Computed values

Q: What does DFT-r2SCAN give for SnZn2SiAs4 (I-4, #82)?
A: The cell volume per atom is 23 Å3/atom.

Q: What does DFT-r2SCAN give for a (010) slab of TiAlSbO6 (Pnc2, #30)?
A: The E_surf is 1.9 J/m^2.

Q: What does DFT-r2SCAN give for Ru2Sr4O9 (P321, #150)?
A: The bulk modulus B is 95 GPa.

Task: estimate the r2SCAN+rVV10 result for Mg2Rb3ICl6 (I4/mmm, #139).
Answer: cell volume per atom 29 Å3/atom

Task: estimate the r2SCAN+rVV10 result for ZnCd4Te5 (I-4, #82).
Answer: crystallographic density D_x 5.77 g/cm³, E_hull (compound itself excluded from the hull) 3 meV atom⁻¹ and atomisation energy per atom 2.47 eV per atom

Task: estimate the the study of adsorption in HSE06 (starting from r2SCAN's structures) result for the (100) surface of kyawthuite (BiSbO4) (C2/c) (slab: large).
Answer: E_ads of OH (HSE06) 2.40 eV

Q: What does DFT-r2SCAN give for double perovskite strontium aluminum tantalate (Fm-3m, #225)?
A: The modulus of rigidity is 119 GPa and the elastic modulus (E) is 296 GPa.

Task: estimate the DFT-r2SCAN result for Na8Ba3SrMg4(PO4)8 (P-3).
Answer: bulk modulus B 89 GPa